Relaxed structures from a DFT study of these cases:
- Ge on Ga's site with added H near the interface of SiO2 on the polar faces of GaN
- Ge on Ga's site near the interface of SiO2 on the polar faces of GaN

They can include metastable forms and reference structures, such as a clean host or a free molecule. Learned potentials proposed many of the starting structures, and made any amorphous part.

A periodic cell (Ga78GeH6N75O73Si33, net moment 1 μB), relaxed in r2SCAN:
266
Lattice="11.4786 0 0 -0.4415 11.4701 0 0.483 -0.349 25.1699" pbc="T T T"
N 2.296 8.857 0.43
N 8.453 7.208 0.508
N 4.587 11.122 0.599
N 9.374 4.19 0.698
N 6.243 4.888 0.741
N 3.215 5.741 0.713
N 0.111 6.489 0.711
N 5.405 8.018 0.683
N 1.882 0.47 0.841
N 1.003 3.476 0.844
N 10.702 9.57 0.822
N 7.715 10.363 0.841
N 10.307 1.195 0.902
N 7.19 1.932 0.894
N 4.103 2.73 0.962
Ga 4.065 9.356 1.209
Ga 3.711 0.89 1.345
Ga 8.008 5.439 1.265
Ga 1.873 7.071 1.259
Ga 10.247 7.742 1.251
Ga 7.194 8.555 1.318
Ga 1.022 10.098 1.311
Ga 6.751 0.12 1.381
Ga 8.97 2.438 1.434
Ga 2.756 4.003 1.433
Ga 11.116 4.747 1.357
Ga 4.991 6.208 1.365
Ga 0.557 1.711 1.496
Ga 5.873 3.193 1.521
Ga 9.448 10.896 1.49
N 1.891 7.051 3.245
N 10.244 7.78 3.242
N 4.084 9.323 3.211
N 6.745 0.125 3.342
N 3.672 0.894 3.326
N 11.14 4.728 3.316
N 8.052 5.5 3.256
N 4.979 6.258 3.307
N 7.185 8.541 3.273
N 1.015 10.075 3.274
N 0.577 1.682 3.416
N 8.945 2.442 3.386
N 5.861 3.196 3.436
N 2.759 3.982 3.366
N 9.412 10.849 3.415
Ga 3.208 5.774 3.943
Ga 0.113 6.526 3.901
Ga 8.501 7.265 3.932
Ga 5.407 8.054 3.902
Ga 2.341 8.82 3.924
Ga 10.738 9.544 3.943
Ga 1.905 0.38 3.962
Ga 10.283 1.174 4.022
Ga 7.184 1.904 4.007
Ga 4.076 2.682 3.999
Ga 0.992 3.478 3.995
Ga 9.369 4.244 3.961
Ga 6.308 5.001 3.977
Ga 7.63 10.32 3.966
Ga 4.536 11.084 3.953
N 1.891 0.378 5.915
N 7.168 1.915 5.944
N 4.072 2.688 5.95
N 0.993 3.461 5.926
N 9.366 4.245 5.912
N 6.297 5.005 5.929
N 3.225 5.763 5.895
N 0.121 6.522 5.875
N 8.498 7.277 5.902
N 5.422 8.048 5.877
N 2.349 8.827 5.888
N 10.746 9.555 5.896
N 7.63 10.32 5.926
N 4.541 11.084 5.92
N 10.282 1.162 5.968
Ga 8.935 2.45 6.538
Ga 11.144 4.73 6.532
Ga 4.979 6.278 6.55
Ga 1.9 7.039 6.505
Ga 10.267 7.791 6.535
Ga 7.177 8.545 6.547
Ga 9.414 10.816 6.543
Ga 6.747 0.129 6.569
Ga 3.647 0.886 6.559
Ga 0.592 1.669 6.567
Ga 5.85 3.215 6.554
Ga 2.746 3.99 6.554
Ga 8.05 5.506 6.591
Ga 4.112 9.305 6.55
Ga 1.015 10.078 6.578
N 1.928 7.045 8.429
N 6.757 0.133 8.519
N 3.648 0.875 8.506
N 0.607 1.66 8.522
N 8.918 2.448 8.463
N 5.836 3.238 8.5
N 2.725 4.006 8.494
N 11.14 4.71 8.474
N 5 6.327 8.545
N 10.247 7.796 8.488
N 7.138 8.537 8.542
N 4.173 9.263 8.538
N 1.031 10.078 8.549
N 9.431 10.795 8.491
N 8.028 5.503 8.555
Ga 10.266 1.166 9.018
Ga 0.155 6.518 9.004
Ga 7.158 1.947 9.134
Ga 4.047 2.71 9.069
Ga 9.374 4.211 9.136
Ga 1.909 0.384 9.238
Ga 0.975 3.452 9.193
Ga 3.193 5.768 9.185
Ga 8.513 7.267 9.21
Ge 5.445 8.036 9.226
Ga 2.346 8.784 9.189
Ga 10.756 9.536 9.217
Ga 7.67 10.356 9.171
Ga 4.548 11.109 9.174
Ga 6.271 4.977 9.255
N 10.23 1.177 10.893
N 3.981 2.752 10.949
N 0.224 6.515 10.865
N 7.128 1.958 11.075
N 9.355 4.202 11.071
N 3.223 5.758 11.096
N 5.494 8.033 11.111
N 2.386 8.793 11.09
N 7.737 10.367 11.104
N 4.537 11.138 11.102
N 0.898 3.422 11.212
N 8.513 7.265 11.175
N 10.789 9.483 11.248
N 1.926 0.397 11.283
N 6.214 4.948 11.253
Ga 11.107 4.84 11.607
Ga 6.776 0.155 11.69
Ga 3.758 1.024 11.728
Ga 0.433 1.559 11.714
Ga 8.919 2.408 11.672
Ga 5.715 3.107 11.733
Ga 10.356 7.592 11.676
Ga 9.538 10.901 11.683
Ga 2.717 3.992 11.796
Ga 8.016 5.444 11.774
Ga 1.901 7.018 11.786
Ga 4.909 6.271 11.937
Ga 7.263 8.618 11.856
Ga 4.116 9.344 11.88
Ga 1.116 10.012 11.918
O 10.628 6.043 13.056
O 10.97 0.332 13.184
O 4.887 2.055 13.208
H 2.732 3.941 13.32
H 1.688 6.902 13.292
O 6.709 -0.069 13.449
O 8.962 2.006 13.438
O 8.178 5.313 13.563
O 7.379 8.963 13.644
O 1.43 9.758 13.682
O 4.802 6.422 13.759
Si 9.602 5.584 14.246
Si 9.835 0.93 14.258
Si 7.078 10.383 14.385
Si 4.967 2.425 14.812
O 8.522 11.111 14.751
O 6.062 3.643 14.876
Si 2.377 9.502 14.949
O 10.135 4.254 14.969
O 3.138 8.076 14.965
O 3.524 10.664 14.983
Si 3.942 6.686 15.109
O 3.514 2.904 15.337
O 2.85 5.478 15.3
O 9.626 6.838 15.271
O 10.595 1.682 15.472
O 5.442 1.203 15.746
O 0.986 3.516 15.667
O 6.099 10.243 15.683
Si 10.901 3.211 15.932
Si 2.502 4.025 15.919
O 7.39 5.83 16.039
Si 4.739 11.083 15.975
Si 6.788 4.306 16.169
O 1.524 9.592 16.311
Si 8.528 6.947 16.442
O 4.815 6.777 16.517
O 7.912 3.28 16.704
O 8.183 8.522 16.66
O 10.488 9.887 16.864
O 5.636 4.436 17.309
O 10.362 3.356 17.472
O 2.622 4.122 17.507
Si 0.484 9.606 17.513
Si 9.009 9.655 17.493
O 4.262 10.801 17.495
O 8.086 10.972 17.687
Si 5.283 5.935 17.844
O 9.133 6.477 17.869
Si 8.832 3.201 18.047
O 0.513 8.178 18.304
O 0.902 10.804 18.543
O 6.612 6.433 18.68
O 8.593 1.819 18.833
Si 2.752 4.876 18.91
O 4.068 5.83 18.901
Si 4.882 -0.17 19.023
Si 8.008 0.324 19.002
O 9.367 9.2 19.015
O 8.365 4.364 19.085
Si 8.145 5.973 19.057
O 6.418 0.304 19.169
O 1.464 5.812 19.199
O 3.978 1.158 19.269
Si 0.991 7.31 19.59
O 2.911 3.666 19.951
O 4.034 10.055 20.008
Si 1.192 -0.129 20.071
O 2.267 8.06 20.239
O 1.638 1.415 20.288
Si 3.122 2.106 20.28
O 8.148 11.083 20.347
Si 9.43 10.106 20.366
O 8.604 6.621 20.457
O 10.695 11.102 20.501
O 11.237 7.139 20.652
Si 2.874 9.388 20.939
O 1.691 10.484 21.063
Si 9.774 7.365 21.296
O 9.478 8.95 21.482
O 3.962 2.193 21.658
O 5.345 0.035 22.327
O 3.249 8.936 22.465
Si 4.83 1.476 22.796
O 9.666 6.752 22.821
O 5.733 8.958 23.402
O 4.916 4.466 23.504
O 11.062 4.585 23.538
O 1.122 7.647 23.5
O 6.047 2.234 23.566
O 9.771 2.225 23.615
O 8.362 4.415 23.628
O 2.323 5.041 23.556
O 6.973 6.559 23.649
O 1.115 1.191 23.724
O 7.786 -0.248 23.798
O 4.275 6.908 23.794
O 8.318 8.632 23.831
Si 2.288 8.703 23.77
O 9.911 10.649 23.821
Ga 5.598 10.698 23.771
O 3.695 1.036 23.941
Ga 0.757 5.899 23.917
Si 8.529 7.046 23.935
O 1.635 10.2 23.869
Si 9.789 3.765 24.042
Ga 6.602 4.001 23.959
Ga 10.851 0.891 24.096
Si 3.773 5.381 24.084
Si 5.735 7.556 24.08
Si 2.308 0.28 24.249
Si 8.443 10.167 24.238
H 7.644 1.552 25.038
H 1.496 3.074 24.99
H 11.129 9.341 24.975
H 4.666 2.405 25.116

A periodic cell (Ga78GeH6N75O73Si33, charge -1), relaxed in r2SCAN:
266
Lattice="11.4786 0 0 -0.4415 11.4701 0 0.483 -0.349 25.1699" pbc="T T T"
N 2.295 8.856 0.421
N 8.453 7.208 0.502
N 4.588 11.121 0.59
N 9.374 4.189 0.686
N 6.244 4.886 0.73
N 3.216 5.74 0.702
N 0.111 6.486 0.702
N 5.406 8.018 0.673
N 1.882 0.47 0.833
N 1.003 3.475 0.834
N 10.703 9.569 0.812
N 7.715 10.363 0.831
N 10.308 1.195 0.892
N 7.191 1.932 0.883
N 4.104 2.729 0.951
Ga 10.248 7.741 1.249
Ga 4.065 9.354 1.207
Ga 3.712 0.89 1.343
Ga 8.008 5.438 1.263
Ga 1.873 7.068 1.257
Ga 7.194 8.555 1.317
Ga 1.022 10.097 1.31
Ga 6.751 0.12 1.379
Ga 8.971 2.438 1.43
Ga 2.756 4.002 1.428
Ga 11.116 4.745 1.355
Ga 4.992 6.207 1.36
Ga 0.557 1.711 1.492
Ga 5.873 3.192 1.515
Ga 9.449 10.895 1.486
N 8.053 5.498 3.246
N 1.891 7.049 3.235
N 10.245 7.778 3.232
N 4.084 9.321 3.201
N 6.746 0.124 3.333
N 3.673 0.893 3.316
N 11.14 4.726 3.308
N 4.98 6.256 3.297
N 7.186 8.539 3.264
N 1.016 10.073 3.266
N 0.577 1.681 3.407
N 8.946 2.441 3.377
N 5.862 3.195 3.425
N 2.759 3.98 3.356
N 9.414 10.849 3.404
Ga 3.208 5.772 3.941
Ga 0.113 6.525 3.902
Ga 8.502 7.263 3.931
Ga 5.407 8.052 3.902
Ga 2.343 8.818 3.923
Ga 10.738 9.543 3.942
Ga 1.906 0.38 3.961
Ga 10.283 1.173 4.022
Ga 7.184 1.904 4.006
Ga 4.077 2.68 3.998
Ga 0.993 3.477 3.994
Ga 9.37 4.242 3.962
Ga 6.309 4.999 3.976
Ga 7.631 10.319 3.964
Ga 4.537 11.081 3.953
N 1.89 0.378 5.904
N 7.168 1.916 5.934
N 4.074 2.687 5.941
N 0.993 3.46 5.92
N 9.367 4.243 5.907
N 6.299 5.003 5.921
N 3.225 5.76 5.883
N 0.122 6.521 5.867
N 8.5 7.274 5.892
N 5.424 8.045 5.865
N 2.352 8.825 5.878
N 10.747 9.553 5.888
N 7.633 10.32 5.913
N 4.541 11.081 5.909
N 10.282 1.161 5.96
Ga 8.935 2.449 6.541
Ga 11.145 4.73 6.535
Ga 1.902 7.038 6.508
Ga 10.268 7.79 6.538
Ga 7.179 8.544 6.546
Ga 9.416 10.815 6.544
Ga 6.749 0.127 6.567
Ga 3.647 0.883 6.56
Ga 0.593 1.667 6.57
Ga 5.851 3.214 6.558
Ga 2.748 3.988 6.556
Ga 8.05 5.505 6.595
Ga 4.979 6.275 6.551
Ga 4.115 9.301 6.558
Ga 1.018 10.076 6.578
N 1.929 7.041 8.423
N 6.761 0.133 8.504
N 3.646 0.873 8.495
N 0.604 1.66 8.518
N 8.918 2.448 8.46
N 5.836 3.237 8.498
N 2.724 4.001 8.49
N 11.14 4.711 8.471
N 4.997 6.318 8.529
N 10.249 7.795 8.485
N 7.146 8.538 8.525
N 4.179 9.256 8.53
N 1.034 10.077 8.536
N 9.436 10.795 8.486
N 8.028 5.503 8.553
Ga 10.265 1.164 9.023
Ga 0.16 6.521 9.01
Ga 7.157 1.942 9.138
Ga 4.047 2.703 9.073
Ga 9.373 4.212 9.14
Ga 1.909 0.379 9.237
Ga 0.975 3.45 9.195
Ga 3.195 5.767 9.184
Ga 8.51 7.271 9.217
Ge 5.454 8.027 9.238
Ga 2.354 8.784 9.208
Ga 10.764 9.536 9.22
Ga 7.669 10.354 9.164
Ga 4.55 11.1 9.185
Ga 6.266 4.981 9.264
N 10.227 1.175 10.896
N 0.222 6.508 10.87
N 3.976 2.752 10.951
N 7.135 1.963 11.073
N 9.356 4.203 11.073
N 3.226 5.756 11.093
N 5.525 8 11.096
N 2.379 8.79 11.087
N 7.732 10.367 11.092
N 4.544 11.153 11.085
N 0.897 3.419 11.208
N 8.523 7.265 11.181
N 10.788 9.488 11.245
N 1.92 0.393 11.277
N 6.212 4.944 11.26
Ga 11.108 4.838 11.611
Ga 6.76 0.149 11.673
Ga 3.76 1.008 11.707
Ga 0.433 1.554 11.712
Ga 8.918 2.409 11.677
Ga 5.714 3.104 11.732
Ga 10.361 7.6 11.671
Ga 9.53 10.895 11.683
Ga 2.718 3.996 11.795
Ga 8.014 5.447 11.774
Ga 1.912 7.033 11.781
Ga 7.246 8.621 11.849
Ga 4.909 6.296 11.937
Ga 1.136 9.998 11.915
Ga 4.128 9.348 12.12
O 10.645 6.025 13.072
O 10.96 0.329 13.191
O 4.892 2.073 13.214
H 2.711 3.947 13.321
H 1.695 6.873 13.286
O 6.777 0.008 13.445
O 8.996 2.045 13.453
O 8.184 5.312 13.568
O 7.427 9.006 13.631
O 1.385 9.746 13.699
O 4.789 6.392 13.775
Si 9.841 0.942 14.267
Si 9.606 5.585 14.251
Si 7.091 10.416 14.372
Si 4.97 2.428 14.812
O 8.524 11.141 14.797
O 6.068 3.643 14.898
Si 2.36 9.497 14.947
O 10.124 4.272 15.018
O 3.119 8.07 15.02
O 3.479 10.684 15.032
Si 3.935 6.685 15.117
O 3.517 2.907 15.344
O 2.839 5.481 15.331
O 9.618 6.85 15.271
O 10.605 1.688 15.487
O 0.985 3.522 15.692
O 6.085 10.249 15.651
O 5.436 1.206 15.754
Si 2.505 4.023 15.929
Si 10.901 3.214 15.952
Si 4.732 11.085 15.973
O 7.391 5.825 16.056
Si 6.792 4.3 16.186
O 1.494 9.584 16.311
Si 8.526 6.948 16.444
O 4.818 6.768 16.528
O 7.915 3.274 16.728
O 8.166 8.52 16.674
O 10.463 9.902 16.886
O 5.647 4.43 17.335
O 10.369 3.347 17.5
O 2.636 4.104 17.52
Si 0.466 9.611 17.513
Si 8.983 9.66 17.503
O 4.299 10.8 17.51
O 8.052 10.969 17.713
Si 5.285 5.932 17.853
O 9.133 6.48 17.873
Si 8.837 3.199 18.066
O 0.491 8.188 18.319
O 0.896 10.809 18.543
O 6.613 6.435 18.695
O 8.596 1.82 18.861
Si 2.754 4.874 18.913
O 4.072 5.826 18.915
Si 4.883 -0.161 19.032
Si 7.998 0.33 19.029
O 9.341 9.199 19.026
O 8.371 4.368 19.101
Si 8.147 5.976 19.061
O 6.41 0.33 19.217
O 1.465 5.817 19.188
O 3.963 1.161 19.264
Si 0.988 7.311 19.587
O 2.897 3.671 19.967
O 4.027 10.063 20.014
Si 1.185 -0.128 20.069
O 2.265 8.061 20.235
O 1.631 1.415 20.294
Si 3.114 2.108 20.28
Si 9.424 10.106 20.373
O 8.142 11.083 20.371
O 8.607 6.626 20.462
O 10.687 11.105 20.497
O 11.242 7.126 20.658
Si 2.868 9.389 20.938
O 1.68 10.48 21.062
Si 9.78 7.364 21.299
O 9.495 8.949 21.487
O 3.963 2.188 21.653
O 5.346 0.03 22.324
O 3.245 8.935 22.462
Si 4.832 1.471 22.79
O 9.671 6.751 22.824
O 5.734 8.955 23.39
O 4.917 4.463 23.494
O 11.063 4.582 23.525
O 2.325 5.044 23.543
O 1.121 7.646 23.492
O 6.049 2.233 23.555
O 9.776 2.225 23.601
O 8.362 4.408 23.613
O 6.976 6.559 23.641
O 1.116 1.188 23.712
O 7.786 -0.251 23.786
O 4.279 6.905 23.783
O 8.319 8.633 23.821
Si 2.285 8.702 23.769
Ga 5.598 10.694 23.772
O 9.909 10.65 23.81
O 3.694 1.034 23.933
Ga 0.757 5.897 23.913
Si 8.53 7.048 23.934
O 1.632 10.2 23.861
Si 9.79 3.764 24.032
Ga 6.603 3.999 23.955
Ga 10.853 0.891 24.092
Si 3.775 5.379 24.077
Si 5.737 7.556 24.073
Si 2.307 0.279 24.244
Si 8.443 10.168 24.232
H 7.646 1.55 25.027
H 1.495 3.073 24.981
H 11.132 9.339 24.966
H 4.664 2.404 25.106

A periodic cell (Ga78GeH6N75O73Si33, charge -1), relaxed in r2SCAN:
266
Lattice="11.4786 0 0 -0.4415 11.4701 0 0.483 -0.349 25.1699" pbc="T T T"
N 2.286 8.859 0.403
N 8.449 7.213 0.491
N 4.585 11.123 0.575
N 9.367 4.193 0.676
N 6.238 4.89 0.716
N 3.207 5.742 0.685
N 0.099 6.489 0.686
N 5.401 8.019 0.656
N 1.87 0.474 0.82
N 0.993 3.48 0.828
N 10.693 9.573 0.797
N 7.713 10.365 0.813
N 10.302 1.201 0.884
N 7.186 1.94 0.87
N 4.095 2.74 0.937
Ga 1.862 7.069 1.234
Ga 10.241 7.747 1.238
Ga 4.057 9.357 1.186
Ga 3.703 0.899 1.318
Ga 11.106 4.751 1.348
Ga 8.001 5.442 1.251
Ga 4.983 6.209 1.343
Ga 7.188 8.56 1.301
Ga 1.01 10.103 1.292
Ga 6.751 0.128 1.356
Ga 8.963 2.443 1.423
Ga 2.746 4.008 1.419
Ga 0.549 1.716 1.487
Ga 5.865 3.197 1.505
Ga 9.443 10.901 1.475
N 8.04 5.506 3.233
N 1.873 7.052 3.209
N 10.233 7.788 3.22
N 7.175 8.55 3.245
N 4.066 9.334 3.176
N 0.993 10.089 3.246
N 6.739 0.141 3.307
N 3.653 0.913 3.292
N 2.744 3.99 3.347
N 11.125 4.735 3.303
N 4.965 6.262 3.277
N 0.562 1.693 3.403
N 8.933 2.452 3.371
N 5.848 3.204 3.415
N 9.399 10.86 3.393
Ga 1.893 0.391 3.948
Ga 3.193 5.784 3.925
Ga 0.098 6.535 3.894
Ga 8.488 7.271 3.917
Ga 5.393 8.061 3.872
Ga 2.314 8.824 3.883
Ga 10.719 9.553 3.933
Ga 7.615 10.332 3.947
Ga 4.526 11.107 3.91
Ga 10.268 1.183 4.016
Ga 7.171 1.916 4
Ga 4.063 2.696 3.99
Ga 0.98 3.488 3.99
Ga 9.354 4.253 3.958
Ga 6.296 5.01 3.965
N 5.397 8.066 5.822
N 2.299 8.831 5.825
N 1.874 0.392 5.897
N 7.152 1.936 5.932
N 4.056 2.713 5.937
N 0.979 3.474 5.919
N 9.346 4.258 5.905
N 6.283 5.02 5.906
N 3.203 5.777 5.864
N 0.099 6.534 5.862
N 8.48 7.285 5.873
N 10.717 9.566 5.881
N 7.609 10.34 5.893
N 4.528 11.131 5.854
N 10.263 1.173 5.957
Ga 4.068 9.344 6.445
Ga 3.633 0.907 6.542
Ga 8.918 2.463 6.54
Ga 11.125 4.743 6.528
Ga 4.959 6.299 6.535
Ga 1.884 7.05 6.492
Ga 10.239 7.801 6.536
Ga 7.151 8.558 6.522
Ga 9.385 10.826 6.541
Ga 6.729 0.142 6.552
Ga 0.573 1.681 6.562
Ga 5.836 3.239 6.56
Ga 2.733 4.014 6.559
Ga 8.026 5.526 6.594
Ga 0.99 10.088 6.555
N 4.064 9.363 8.348
N 1.91 7.049 8.416
N 6.74 0.148 8.501
N 3.625 0.914 8.489
N 0.582 1.672 8.515
N 8.903 2.46 8.463
N 5.824 3.264 8.507
N 2.709 4.033 8.5
N 11.12 4.723 8.465
N 4.973 6.343 8.488
N 10.219 7.804 8.489
N 7.12 8.555 8.47
N 0.989 10.095 8.525
N 9.399 10.805 8.484
N 8.003 5.525 8.557
Ga 10.241 1.165 9.025
Ga 0.137 6.532 8.998
Ga 7.14 1.958 9.134
Ga 4.033 2.738 9.071
Ga 9.349 4.234 9.131
Ga 2.334 8.81 9.111
Ga 4.52 11.117 9.109
Ga 1.89 0.395 9.212
Ga 0.96 3.467 9.186
Ga 3.215 5.8 9.21
Ga 8.452 7.307 9.221
Ge 5.342 8.142 9.223
Ga 10.726 9.548 9.209
Ga 7.634 10.327 9.171
Ga 6.228 5.034 9.272
N 10.213 1.15 10.902
N 0.225 6.518 10.862
N 3.979 2.736 10.956
N 2.443 8.783 11.034
N 7.121 1.944 11.079
N 9.349 4.211 11.062
N 3.272 5.761 11.138
N 7.717 10.314 11.103
N 4.543 11.082 11.075
N 0.891 3.417 11.197
N 8.488 7.281 11.2
N 10.809 9.483 11.241
N 1.924 0.387 11.265
N 6.2 4.968 11.289
Ga 4.297 9.164 11.479
Ga 11.104 4.839 11.603
Ga 6.787 0.12 11.674
Ga 3.765 0.991 11.698
Ga 0.423 1.549 11.69
Ga 8.917 2.414 11.66
Ga 5.715 3.115 11.733
Ga 10.345 7.599 11.66
Ga 9.508 10.862 11.718
Ga 2.718 3.995 11.808
Ga 8.011 5.453 11.784
Ga 1.923 7.01 11.762
Ga 1.159 9.992 11.88
Ga 7.266 8.608 12.096
Ga 4.935 6.269 12.213
N 5.487 8.075 12.351
O 10.656 6.026 13.069
O 10.915 0.308 13.213
O 4.899 2.053 13.211
H 2.64 3.918 13.334
H 1.689 6.953 13.271
O 6.758 -0.097 13.44
O 9.04 2.132 13.445
O 8.21 5.311 13.578
O 1.521 9.722 13.634
O 7.889 9.199 13.731
O 4.671 5.927 14.008
Si 9.858 1.029 14.286
Si 9.63 5.593 14.263
Si 7.2 10.483 14.445
Si 4.99 2.43 14.81
O 6.155 3.572 14.899
O 3.221 8.021 14.912
Si 2.43 9.433 14.919
O 8.915 -0.093 14.962
O 3.57 10.597 14.975
O 10.169 4.311 15.067
Si 3.896 6.59 15.245
O 3.564 2.995 15.329
O 9.627 6.859 15.28
O 10.678 1.74 15.476
O 2.686 5.547 15.611
O 5.406 1.183 15.743
O 6.149 10.245 15.681
O 1.015 3.507 15.795
Si 10.927 3.243 16.005
Si 2.521 4.005 16.041
Si 4.77 11.054 15.963
O 7.391 5.824 16.054
Si 6.816 4.29 16.187
O 1.538 9.502 16.267
Si 8.536 6.931 16.456
O 4.79 6.786 16.637
O 8.177 8.496 16.71
O 7.942 3.289 16.768
O 10.499 9.845 16.869
O 5.65 4.42 17.314
O 10.382 3.335 17.548
Si 0.509 9.558 17.48
Si 9.023 9.628 17.514
O 4.292 10.784 17.491
O 2.725 3.933 17.628
O 8.112 10.947 17.735
Si 5.298 5.897 17.908
O 9.143 6.432 17.877
Si 8.851 3.184 18.11
O 0.535 8.146 18.302
O 0.941 10.769 18.495
O 6.633 6.392 18.735
O 8.599 1.796 18.888
Si 4.893 -0.178 19.016
Si 8.021 0.297 19.041
Si 2.778 4.806 18.968
O 4.106 5.742 18.986
O 9.385 9.16 19.032
Si 8.173 5.95 19.088
O 6.43 0.279 19.195
O 8.396 4.343 19.161
O 1.489 5.772 19.153
O 3.998 1.162 19.259
Si 1.026 7.265 19.571
Si 1.204 -0.169 20.023
O 4.024 10.051 20
O 2.867 3.652 20.076
O 2.311 8.004 20.219
O 1.66 1.363 20.272
Si 3.129 2.078 20.292
Si 9.454 10.083 20.367
O 8.153 11.037 20.383
O 10.697 11.109 20.432
O 8.641 6.629 20.471
O 11.282 7.088 20.649
Si 2.875 9.351 20.919
O 1.656 10.408 21.026
Si 9.828 7.351 21.301
O 9.572 8.941 21.491
O 3.978 2.151 21.66
O 5.36 0.013 22.32
O 3.244 8.925 22.452
Si 4.849 1.449 22.797
O 9.697 6.746 22.83
O 5.743 8.946 23.369
O 4.91 4.447 23.486
O 11.066 4.568 23.514
O 2.32 5.05 23.527
O 1.11 7.648 23.478
O 6.06 2.223 23.558
O 9.769 2.221 23.593
O 8.361 4.405 23.598
O 6.987 6.559 23.627
O 1.12 1.198 23.699
O 7.79 -0.251 23.773
O 4.288 6.894 23.764
O 8.331 8.636 23.796
Si 2.274 8.705 23.753
O 1.626 10.204 23.84
Ga 5.607 10.679 23.767
O 9.916 10.657 23.796
O 3.704 1.016 23.935
Ga 6.602 3.997 23.944
Ga 0.748 5.896 23.898
Si 8.539 7.051 23.921
Si 9.786 3.761 24.022
Ga 10.856 0.897 24.083
Si 3.771 5.375 24.06
Si 5.741 7.549 24.057
Si 2.304 0.28 24.232
Si 8.45 10.17 24.215
H 7.641 1.565 25.014
H 1.482 3.078 24.975
H 11.118 9.344 24.951
H 4.657 2.425 25.093
